First-principles data

Within r²SCAN, an O atom (bonded to 2 In, 1 Ga and 1 Zn; 3.84 Å from the defect) at interstitial H (charge +1; as a hydroxyl; nearest metals Zn at 2.5 Å, Zn at 2.5 Å, Zn at 2.5 Å, In at 2.6 Å and Zn at 3.1 Å) in non-crystalline In–Ga–Zn oxide with [In]:[Ga]:[Zn] = 1:3:6 (remark: not checked against measurements; a learned potential made the glass; without the cell's charged background, about 0.2 eV higher per unit of positive charge; with the core hole its sign may differ) is found to have an O 1s binding energy shift in the initial-state approximation, relative to the O mean in the pristine film of -0.02 eV and an initial-state O 1s core-level shift (CLS) from the same atom's binding energy in the pristine structure of -0.01 eV. Within r2SCAN+rVV10, polar orthorhombic (Pca21) ZrO2 with Se on 1.56% of the anion sites (stress-free, Zr32O63Se cell) is found to have a density of 6.063 g/cm³ and an effective polar vibrational mode frequency of 300 cm-1. rutile TiO2 with 2 Ga for Ti and 2 interstitial H in 8 formula units (lowest arrangement found, stress-free, space group P1, the ideal rutile cell's axes a ≤ b) was studied in GGA-PBEsol (remark: not checked against measurements; undoped rutile TiO2 comes out much too soft; includes local shifts around the defects), where its mean polar off-centring of titanium along the a axis equals 0.046 Å, its mean Ti polar displacement along the b axis equals 0.025 Å, its average polar displacement of Ti along c equals 0.037 Å and its ionic dipole moment per unit volume from formal charges equals 7.7 μC/cm². An N atom (in a molecule with no bond to the surface; bonded to H and 2 Si; accepting an H bond from O, donating an H bond to O) of intact adsorbed SiMe3(NHSiMe3) on amorphous InGaZnO4 surface at a coverage of 6.9 OH per nm² (coverage 0.86 per nm²) was studied in r2SCAN ΔSCF on r2SCAN+rVV10 geometries (remark: its lab check passed, but had no case like this; one small patch, and a learned potential made the glass; the surface is metastable, as it has a lower form), where its N 1s XPS binding energy referred to the vacuum level of the surface before adsorption and calibrated to a single measured peak equals 402.56 eV. the gas-phase dissociative ionization e⁻ + BaO → Ba + O⁺ + 2 e⁻ was studied in ωB97M-V//ωB97X-D3(BJ) (remark: not checked against measurements), where its thermodynamic threshold energy at 0 K equals 19.33 eV. Within rev-vdW-DF2//r2SCAN+rVV10, the reaction Si-H* + HfCp(NMe2)3 → Si-NMe2* + HfH(C5H5)(NMe2)2 (ligand's swap with surface hydrogen) on dimerized Si(100)-(2×1), θ(H) = 1 ML, one H on every dimer atom (1.18 nm² cell) (remark: not checked against measurements) is found to have a binding energy before reaction (negative if bound) of -0.64 eV, an energy of the separated products relative to the separated reactants of 0.33 eV, a product-complex energy relative to the separated reactants (products adsorbed, not yet desorbed) of -0.24 eV and a desorption energy of the volatile product of 0.57 eV. the surface step Al(CH3)2ClI* + TiI3* → Ti(CH3)I3* + Al(CH3)ClI* on the aluminum-terminated (110) face of Al3Ti was studied in harmonic transition-state theory on r2SCAN+rVV10//rev-vdW-DF2 (remark: the same calculation in rev-vdW-DF2 missed its lab check on barriers; may include the slab's own magnetism; only an estimate, as no saddle converged), where its 200 °C forward rate constant per site at unit coverages, log10(k/s⁻¹) equals 1.5, its 300 °C forward rate constant per site at unit coverages, log10(k/s⁻¹) equals 3.2, its 400 °C forward rate constant per site at unit coverages, log10(k/s⁻¹) equals 4.4 and its log10 of the reverse rate coefficient in s⁻¹ per surface site at 300 °C, for unit coverages of the reacting species equals -0.2. SiH3Cl on am-HfO2 with a surface OH concentration of 6.7×10¹⁴ cm⁻² (coverage 0.84 per nm², reacted: split into SiH3 (on O) and Cl (on Hf), 1 Si-Cl bond opened) was studied in ωB97M-V//r2SCAN+rVV10 (remark: not checked against measurements; one small patch, and a learned potential made the glass; other products may be lower), where its reactive adsorption energy relative to the gas-phase molecule (negative = exothermic) equals -1.57 eV. A Cl atom (bonded to Ta, and to Ir of the surface; one of 4 alike) of intact adsorbed TaCl5 on pristine iridium (111) substrate (coverage 0.98 per nm²) was studied in PBEsol ΔSCF on r2SCAN+rVV10 geometries (remark: its lab check passed, but had no case like this), where its Cl 2p3/2 core-level binding energy relative to E_F (calibrated against one experimental peak) equals 198.35 eV. Within r2SCAN+rVV10, the reaction Si-CH3 + NH3 → Si-NH2 + CH4 of one molecule with one Si-CH3 bond in porous organosilicate glass (SiCOH) with two methyl groups to three Si (modelled as Si27C18O45H54) (at the bond with the lowest transition state found) (remark: barely checked against measurements; the glass is a bond-switching model; probably about 0.2 eV too low, to judge by coupled cluster on molecules) is found to have an E_a (from the molecule's lowest state next to the bond) of 2.32 eV. the H-transfer step from adsorbed SiH4 to the W(110) surface, SiH4* → SiH3* + H* was studied in rev-vdW-DF2 (remark: not checked against measurements), where its ΔE_r (each adsorbed species calculated separately) equals -0.36 eV. Within rev-vdW-DF2, a 5-layer stack of WS2 in AbA CaC AbA BaB AcA stacking (sites lettered from the bottom, anions in capitals) (remark: not checked against measurements) is found to have a van der Waals gap between the facing atomic planes of layers 1 and 2 from the bottom of 3.051 Å, a van der Waals gap between the facing atomic planes of layers 2 and 3 from the bottom of 3.050 Å, a van der Waals gap between the facing atomic planes of layers 3 and 4 from the bottom of 3.055 Å and a van der Waals gap between the facing atomic planes of layers 4 and 5 from the bottom of 3.051 Å. Within scalar-relativistic LDA, a two-atom system of uncharged Ir and Hg in free space (lowest electronic state found, classical scattering by the repulsive part of the potential, by centre-of-mass energy) (remark: not checked against measurements) is found to have a σ_MT(E = 100 eV) of 5.79 Å², a σ_MT(E = 300 eV) of 3.86 Å², a σ_MT(E = 1000 eV) of 2.30 Å² and a σ_MT(E = 3000 eV) of 1.35 Å². the isolated neutral Hg–Hg diatomic system (lowest electronic state found, relative to the separate atoms) was studied in scalar-relativistic r2SCAN (remark: not checked against measurements), where its V(r = 2.8 Å) equals 0.058 eV and its V(r = 3 Å) equals -0.046 eV. the elementary step MoN(CO)* + * → MoN* + CO* on Mo(110) was studied in harmonic transition-state theory on RPBE//rev-vdW-DF2 (remark: the saddle is mainly another motion than the bond's breaking), where its log10 of the forward rate coefficient in s⁻¹ at 200 °C equals 6.2, its log10 of the forward rate coefficient in s⁻¹ at 300 °C equals 7.3, its log10 of the forward rate coefficient in s⁻¹ at 400 °C equals 8.1 and its log10 of the reverse rate coefficient in s⁻¹ per surface site at 300 °C, for unit coverages of the reacting species equals 12.0. Within ωB97M-V/SMD//B3LYP-D4 with no outer waters, [CuF2]⁻(aq) (linear, singlet) is found to have a Wiberg bond index (WBI) between Cu and F of 0.24. Within HSE, Gd-doped wurtzite AlN with Gd on 33.3% of cation sites (stress-free, one quasi-random Al32Gd16N48 cell) (remark: not checked against measurements) is found to have a cell length a of 3.357 Å and a cell parameter c of 5.233 Å. A Ga atom (bonded to 4 O; 3.14 Å from the defect) at an O vacancy holding one H (charge -1; as H on metal; the missing O was bonded to 1 In, 2 Ga and 1 Zn; nearest metals Zn at 1.8 Å, In at 2.2 Å, Ga at 2.4 Å, Ga at 3.1 Å and Zn at 3.4 Å) in non-crystalline In–Ga–Zn oxide with [In]:[Ga]:[Zn] = 1:2:1 was studied in r²SCAN (remark: such values missed their lab check; a learned potential made the glass; it may ionize in a larger cell; metals trap two of the electrons, and in HSE06 such forms are almost never as stable as charge +1; the sign means little, as η is near 1), where its gallium-71 quadrupolar coupling C_Q equals 14.8 MHz and its EFG asymmetry parameter η equals 0.93. Substitutional Ge on the Ga site in ordered Ga0.125Al0.875N [Cm] (an ordered alloy) was studied in HSE (remark: this charge state isn't settled), where its nearest-neighbour Ge–N distance, charge state -1 equals 1.99 Å and its Ge displacement from the ideal lattice site, charge state -1 equals 0.03 Å. Within PBE0-D3(BJ)//ωB97X-D3(BJ), the gas-phase dissociative electron attachment e⁻ + ZnMe(OtBu) → Zn(OtBu) + CH3⁻ (remark: not checked against measurements) is found to have a thermodynamic threshold energy at 0 K of 3.20 eV. A surface Al atom (bonded to 3 N, and to Cl of the adsorbate; 1.7 Å below the adsorbate-free surface's top heavy atom) beside reacted HCl (split into Cl (on Al) and H (on F)) on F-covered AlN(0001) (3 F per 4 topmost Al) (coverage 1.00 per nm²) was studied in HSE06 ΔSCF on r2SCAN+rVV10 geometries (remark: its lab check passed, but had no case like this; the slab has an unscreened polarization field; the slab's own field lowers the top's lines by roughly 0.55 eV against the substrate's; other products may be lower), where its Al 2p3/2 binding energy shift relative to the substrate peak equals 0.18 eV. Within ωB97M-V//ωB97X-D3(BJ), the gas-phase dissociative ionization e⁻ + SnH2(NH3) → SnH2⁺ (as loosely held pieces) + NH3 + 2 e⁻ (remark: not checked against measurements) is found to have a thermodynamic threshold energy at 0 K of 8.51 eV. an O vacancy with added H and F near the interface of amorphous Al2O3 on amorphous InGaZn4O7 (0.2 Å into the amorphous Al2O3 from interface 1) was studied in HSE (remark: one site in one model; not checked against measurements), where its binding energy (positive if bound) relative to a free H atom and a free F atom (charge 0 before and after) equals 7.14 eV. near-interface oxygen vacancy in a-SiO2/a-InGaZnO4, structural model 2 (5.4 Å into the amorphous SiO2 from interface 1, total charge 0, reaction: Si-Si + a free H atom → Si• + H-Si, or a bridge of H) was studied in HISS (remark: one path at one site in one model; the start was held apart, and is no minimum; a doubtful saddle; no saddle lies above both ends; not checked against measurements), where its barrier for the forward reaction equals 0.00 eV.